DFT results

We ran AM05 on HfVO4 (Cmmm) (+1.5% biaxial strain in the (001) plane) and found that its density of states within about 0.2 eV of the Fermi level is 0.636 states/eV per atom, its spin polarisation near the Fermi level is 100 % and its largest spin moment on one atom is 0.996 μB.

We ran PBE+D3(BJ) on ScSbSe₂Te (R3m) ((0001) plane strained biaxially by +1.6%) (remark: doubtful) and found that its density of states within about 0.2 eV of the Fermi level is 0.089 states/eV per atom.

We ran PBEsol on Fe₃NiO₄ (Pmmm) ((001) plane strained biaxially by -2%) (remark: doubtful) and found that its density of states within about 0.2 eV of the Fermi level is 0.806 states/eV per atom, its spin polarisation near the Fermi level is -69.56 % and its energy relative to the unstrained cell is 3.777 meV/atom.

When body-centered cubic Pb is calculated with PBE, the density of states within about 0.2 eV of the Fermi level is 0.614 states/eV per atom and the mean Fermi velocity is 12.57 10⁵ m/s.

When LaMnZn₂ (P4/mmm) ((001) plane strained biaxially by -1.5%) is calculated with PBE, the density of states within about 0.2 eV of the Fermi level is 0.738 states/eV per atom, the mean Fermi velocity is 3.933 10⁵ m/s, the spin polarisation near the Fermi level is -7.46 % and the largest spin moment on one atom is 3.301 μB.

We ran r2SCAN on CeCu₂Ge₂ (I4/mmm) (remark: doubtful) and found that its density of states within about 0.2 eV of the Fermi level is 0.339 states/eV per atom and its spin polarisation near the Fermi level is 29.56 %.

When Zr2MoN3 (P-3m1) (on the lattice of Ti2MoN3) is calculated with PBEsol, the density of states within about 0.2 eV of the Fermi level is 0.365 states/eV per atom.

When Zr₃MoN₄ (Cmmm) (keeping the Ti₃MoN₄ lattice) is calculated with PBE, the density of states within about 0.2 eV of the Fermi level is 0.269 states/eV per atom.